r²SCAN predicts that Sc₁₀RuAl₃ (P6₃/mmc) has a closest Sc–Ru contact distance of 2.59 Å and a closest Sc–Al contact distance of 2.83 Å.
r²SCAN predicts that MnFeCo₂ (P4/mmm) has a closest Fe–Co contact distance of 2.44 Å and a closest Mn–Co contact distance of 2.50 Å.